DFT results

Q: What does GGA-PBEsol give for Ag<sub>4</sub>Ga<sub>2</sub>La (space group Cmmm)?
A: The G-modulus is 31 GPa and the Young's modulus is 85 GPa.

Q: What does r2SCAN+rVV10 give for Nb<sub>2</sub>O<sub>4</sub>Sr (space group Pbcm)?
A: The G-modulus is 82 GPa and the Young's modulus is 212 GPa.

Q: What does r²SCAN give for CuIrLa (space group Pnma)?
A: The G-modulus is 27 GPa and the Young's modulus is 74 GPa.

Task: estimate the r²SCAN result for Al2GeO4 (space group Ama2).
Answer: G-modulus 36 GPa and Young's modulus 91 GPa

Task: estimate the r²SCAN result for Ge<sub>2</sub>O<sub>6</sub>Ti (space group C2/c).
Answer: G-modulus 54 GPa and Young's modulus 137 GPa

Q: What does r²SCAN give for Mg3Pd4Au (space group Pmmm)?
A: The G-modulus is 48 GPa and the Young's modulus is 128 GPa.

Q: What does r²SCAN give for Al3CuEr3Ge2 (space group #189)?
A: The G-modulus is 61 GPa and the Young's modulus is 150 GPa.

Q: What does r2SCAN+rVV10 give for MgP<sub>4</sub> (space group P2<sub>1</sub>/c)?
A: The G-modulus is 42 GPa and the Young's modulus is 105 GPa.

Task: estimate the r²SCAN result for InSn<sub>7</sub>Zr<sub>4</sub> (space group I-4m2).
Answer: G-modulus 58 GPa and Young's modulus 145 GPa

Task: estimate the r2SCAN+rVV10 result for Bi<sub>3</sub>S<sub>6</sub>Y (space group P2<sub>1</sub>/m).
Answer: G-modulus 19 GPa and Young's modulus 50 GPa

Q: What does r2SCAN+rVV10 give for ordered Mg<sub>0.5</sub>Hg<sub>0.5</sub>SiP<sub>2</sub> (space group I-4)?
A: The G-modulus is 41 GPa and the Young's modulus is 105 GPa.

Q: What does r²SCAN give for Hg<sub>2</sub>O<sub>4</sub>Pb (space group C2/m)?
A: The G-modulus is 33 GPa and the Young's modulus is 88 GPa.

Q: What does r²SCAN give for Ti3BiTe (space group P4/nmm)?
A: The G-modulus is 19 GPa and the Young's modulus is 49 GPa.

Task: estimate the r²SCAN result for Al<sub>2</sub>Ni<sub>3</sub>Ti (space group P-3m1).
Answer: G-modulus 82 GPa and Young's modulus 213 GPa

Q: What does r2SCAN+rVV10 give for K<sub>3</sub>SnTe<sub>3</sub> (space group P2<sub>1</sub>/c)?
A: The G-modulus is 9 GPa and the Young's modulus is 23 GPa.

Q: What does r²SCAN give for As<sub>2</sub>CrNi (space group P-3m1)?
A: The G-modulus is 58 GPa and the Young's modulus is 148 GPa.

Task: estimate the r2SCAN+rVV10 result for antifluorite Li<sub>2</sub>Te.
Answer: G-modulus 20 GPa and Young's modulus 49 GPa

Task: estimate the r²SCAN result for ScC (space group Pnma).
Answer: G-modulus 103 GPa and Young's modulus 254 GPa

Task: estimate the r²SCAN result for Cd<sub>4</sub>In<sub>2</sub>O<sub>7</sub> (space group P6<sub>3</sub>/mmc).
Answer: G-modulus 24 GPa and Young's modulus 67 GPa

Task: estimate the r2SCAN+rVV10 result for AsBi<sub>3</sub>In<sub>4</sub> (space group Pm-3m).
Answer: G-modulus 16 GPa and Young's modulus 43 GPa

Q: What does r2SCAN+rVV10 give for InO<sub>9</sub>Ta<sub>3</sub> (space group P2<sub>1</sub>/m)?
A: The G-modulus is 67 GPa and the Young's modulus is 174 GPa.

Task: estimate the r²SCAN result for AlFe<sub>2</sub>Sc<sub>6</sub> (space group Immm).
Answer: G-modulus 36 GPa and Young's modulus 93 GPa

Task: estimate the r²SCAN result for ordered Cd<sub>0.25</sub>Zn<sub>0.75</sub>Se (space group I-42m).
Answer: G-modulus 25 GPa and Young's modulus 66 GPa

Task: estimate the r²SCAN result for ordered In<sub>0.5</sub>Al<sub>0.5</sub>Se (space group I4/mcm).
Answer: G-modulus 24 GPa and Young's modulus 59 GPa